First-principles data

Within DFT-HSE06, SrMgGa$_{4}$ (space group P6/mmm) is found to have a ΔH$_{f}$ of -0.34 eV/atom.

K$_{2}$SiCl$_{6}$ (space group Fm$\bar{3}$m) was studied in DFT-HSE06, where its ΔH$_{f}$ equals -1.59 eV/atom.

Within MS0, Au$_{3}$Al (space group P6$_{3}$/mmc) is found to have a ΔH$_{f}$ of -0.34 eV/atom.

Within MACE-MPA-0 (machine-learned potential), Mg$_{2}$CdZn$_{3}$Te$_{6}$ (space group P3m1) is found to have a ΔH$_{f}$ of -0.41 eV/atom.

CaMn$_{2}$NAs (space group Cmcm) was studied in DFT (LDA) (remark: not the ground state; doubtful: it includes the strain energy of another functional's geometry), where its ΔH$_{f}$ equals -0.81 eV/atom.

Within WC, Rb2VF4 (space group I4/mmm) (remark: doubtful: it includes the strain energy of another functional's geometry) is found to have a ΔH$_{f}$ of -2.92 eV/atom.

Within DFT-r2SCAN, NbMo3CN3 (space group P3m1) is found to have a ΔH$_{f}$ of -0.63 eV/atom.

Within BEEF-vdW, L21 Ni$_{2}$CuSb is found to have a ΔH$_{f}$ of -0.10 eV/atom.

Within AM05, Hf$_{2}$Zr$_{4}$TiVN$_{4}$ (space group Imm2) (remark: doubtful: it includes the strain energy of another functional's geometry) is found to have a ΔH$_{f}$ of -1.39 eV/atom.

GaAl4P2N3 (space group C2) was studied in r²SCAN+D3(BJ) (remark: doubtful: it includes the strain energy of another functional's geometry), where its ΔH$_{f}$ equals -0.97 eV/atom.

Within DFT-PBEsol, RuCu$_{2}$Al (space group F$\bar{4}$3m) is found to have a ΔH$_{f}$ of -0.14 eV/atom.

Within PET-OMAD-S (machine-learned potential), YPd$_{5}$Ge (space group P4/mmm) is found to have a ΔH$_{f}$ of -0.74 eV/atom.

Pd$_{4}$Sn (space group Cmmm) was studied in DFT-HSE06, where its ΔH$_{f}$ equals -0.43 eV/atom.

Within DFT-r2SCAN, K$_{2}$LiSb (space group R3m) is found to have a ΔH$_{f}$ of -0.57 eV/atom.

Within SCAN, RbRhTe$_{2}$ (space group R3m) is found to have a ΔH$_{f}$ of -0.72 eV/atom.

TiRhZn (space group P4mm) was studied in AM05 (remark: doubtful: it includes the strain energy of another functional's geometry), where its ΔH$_{f}$ equals -0.52 eV/atom.